DFT results

r²SCAN run on HfIn3N4 in Pm-3m finished: density of states within about 0.2 eV of the Fermi level = 0.269 states/eV per atom
PBEsol run on rock salt TiN, 3 GPa finished: density of states within about 0.2 eV of the Fermi level = 0.396 states/eV per atom, mean Fermi velocity = 7.442 10⁵ m/s, Drude plasma energy (mean over directions) = 7.982 eV, resistivity times mean free path, ρλ (mean over directions) = 5.924 10⁻¹⁶ Ω m² [expt.: TiN (Fm-3m) at ambient pressure: plasma energy 7 eV]
PBEsol run on Ir2PtPdSi4 in Pm, biaxially strained by -3.6% in the (001) plane finished: density of states within about 0.2 eV of the Fermi level = 0.148 states/eV per atom, energy relative to the unstrained cell = 46.68 meV/atom, mean in-plane stress, positive in tension = -15.03 GPa
LDA run on WC-type WN, [1-100] axis strained uniaxially by -0.8% finished: density of states within about 0.2 eV of the Fermi level = 0.481 states/eV per atom, mean Fermi velocity = 7.409 10⁵ m/s, energy relative to the unstrained cell = 1.161 meV/atom, uniaxial stress, positive in tension = -4.724 GPa
PBE run on Pb2ZrNbO6 in P4/mmm finished: density of states within about 0.2 eV of the Fermi level = 0.346 states/eV per atom
PBE run on AgGaSeTe in P3m1 finished: density of states within about 0.2 eV of the Fermi level = 0.364 states/eV per atom, mean Fermi velocity = 6.351 10⁵ m/s
rSCAN run on TiMoN2 in P-6m2, 4 GPa (remark: doubtful: the average over energy may be far from the value at the Fermi level itself, and can even change the other way) finished: density of states within about 0.2 eV of the Fermi level = 0.553 states/eV per atom
PBEsol run on Ti3CrCN3 in Cm, -3% uniaxial strain along [001] finished: density of states within about 0.2 eV of the Fermi level = 0.268 states/eV per atom, spin polarisation near the Fermi level = -46.51 %, largest spin moment on one atom = 1.495 μB, energy relative to the unstrained cell = 12.52 meV/atom, uniaxial stress, positive in tension = -14.68 GPa
LDA run on TaRhCo2 in P4/mmm finished: density of states within about 0.2 eV of the Fermi level = 0.853 states/eV per atom, mean Fermi velocity = 3.171 10⁵ m/s
PBE run on MoAs in P6_3/mmc finished: density of states within about 0.2 eV of the Fermi level = 0.498 states/eV per atom, mean Fermi velocity = 5.339 10⁵ m/s
PBEsol run on TiBiFe2O6 in R3 finished: density of states within about 0.2 eV of the Fermi level = 0.790 states/eV per atom, spin polarisation near the Fermi level = 20.23 %, largest spin moment on one atom = 3.547 μB
LDA (VWN) run on CoAl in C2/m, ferromagnetic finished: density of states within about 0.2 eV of the Fermi level = 0.836 states/eV per atom, largest spin moment on one atom = 0.000 μB
LDA run on NiFe in Pm-3m, at 7.5 GPa finished: density of states within about 0.2 eV of the Fermi level = 1.521 states/eV per atom, spin polarisation near the Fermi level = -83.68 %, largest spin moment on one atom = 2.568 μB [expt.: Fe0.5Ni0.5 (alloy, Fm-3m) at ambient pressure: ordered moment 2.54 μB (single crystal, for Fe, 300 K, disordered, neutron scattering)]
r2SCAN+rVV10 run on ZrTe2 in P-3m1, biaxially strained by +2% in the (0001) plane finished: density of states within about 0.2 eV of the Fermi level = 0.245 states/eV per atom, mean Fermi velocity = 4.642 10⁵ m/s
PBE run on Mo2PtSe2Te4 in P3m1 finished: density of states within about 0.2 eV of the Fermi level = 0.454 states/eV per atom
PBE run on ZrNbN2 in P-6m2, +1% biaxial strain in (0001), no Poisson relaxation finished: density of states within about 0.2 eV of the Fermi level = 0.410 states/eV per atom, mean Fermi velocity = 4.143 10⁵ m/s
AM05 run on AgSn2 in P6/mmm finished: density of states within about 0.2 eV of the Fermi level = 0.439 states/eV per atom
PBEsol run on ordered In0.5Al0.5P0.5Sb0.5 in R3m finished: density of states within about 0.2 eV of the Fermi level = 0.076 states/eV per atom
r²SCAN run on La2RuAlO6 in I4/m finished: density of states within about 0.2 eV of the Fermi level = 0.338 states/eV per atom, spin polarisation near the Fermi level = -99.83 %, largest spin moment on one atom = 0.758 μB
WC run on orthorhombic CrB, [010] axis strained uniaxially by -1% finished: density of states within about 0.2 eV of the Fermi level = 0.671 states/eV per atom, mean Fermi velocity = 3.382 10⁵ m/s
PBEsol run on Fe6PtAg in P4/mmm finished: density of states within about 0.2 eV of the Fermi level = 1.044 states/eV per atom, spin polarisation near the Fermi level = -59.73 %, largest spin moment on one atom = 2.657 μB
PBEsol run on RhCu3 in Cmme, at 2 GPa finished: density of states within about 0.2 eV of the Fermi level = 0.711 states/eV per atom
r²SCAN run on WMo in Cmme finished: density of states within about 0.2 eV of the Fermi level = 0.489 states/eV per atom, mean Fermi velocity = 7.765 10⁵ m/s
PBE run on ordered Ni2Ge0.5Si0.5 in R-3m (remark: doubtful: the cell's symmetry or starting geometry may have kept it from a lower structure) finished: density of states within about 0.2 eV of the Fermi level = 0.676 states/eV per atom